Calculated properties

1. PtAg$_{8}$ [I4/mmm, #139]: r2SCAN bulk modulus 117 GPa
2. C14 Laves phase DyMg$_{2}$ [P6$_{3}$/mmc, #194]: r2SCAN (remark: 4f moments left out) magnetic moment 0.00 μB per atom
3. Gd3ZnAlS7 [P63]: HSE06 calculated band gap 3.23 eV
4. (120)-oriented Fe$_{5}$Co surface [Cmmm, #65]: r2SCAN surface energy 2.67 J/m²
5. K2Zn3GeP4 [Cm]: r2SCAN+rVV10 density 3.63 g/cm³, cohesive energy 2.94 eV/atom, states at Fermi level 0.046 per eV per atom
6. Cs2Cu2TiTe4 [C222]: r2SCAN+rVV10 formation energy -0.87 eV per atom
7. Rh$_{2}$TeO$_{6}$ [P4$_{2}$/mnm, #136]: r2SCAN+U magnetic moment 0.00 μB per atom
8. A-lanthanum(III) oxide: r2SCAN shear modulus 43 GPa, Young's modulus 115 GPa
9. CrV2Te4 [Cm]: r2SCAN+rVV10 density 6.47 g/cm³, energy above competing phases 3 meV/atom, cohesive energy 3.93 eV/atom, states at Fermi level 0.33 per eV per atom
10. L11 silver antimony ditelluride: r2SCAN density 7.09 g/cm³, energy above competing phases 20 meV/atom, cohesive energy 2.59 eV/atom, states at Fermi level 0.22 per eV per atom; vs lab value: AgSbTe2 (Fm-3m): density = 7.12 g/cm³ (composition possibly Ag19Sb29Te52)
11. CaMg$_{14}$MnO$_{16}$ [P4/mmm, #123]: r2SCAN+U volume 9.7 Å³ per atom
12. (110)-oriented La$_{2}$GdSi$_{2}$ surface [P4/mbm, #127]: r2SCAN surface energy 1.13 J/m²
13. Al$_{2}$GeS [I$\bar{4}$2d, #122]: HSE06 calculated least direct gap 2.13 eV
14. SrGe$_{4}$O$_{9}$ [P321, #150]: r2SCAN largest acousto-optic figure of merit for longitudinal sound 0.49 10⁻¹⁵ s³/kg, largest Brillouin figure n⁷p²/ρv 29.4 10⁻⁹ m² s/kg, change of the mean refractive index with pressure 1.67 10⁻³ per GPa, largest stress-optic coefficient 4.07 per TPa
15. (211)-oriented cubic cadmium(II) sulfide surface [F$\bar{4}$3m, #216]: r2SCAN+rVV10 surface energy 0.75 J/m²
16. Sr2Rh3Sb [R-3m]: r2SCAN bulk modulus 104 GPa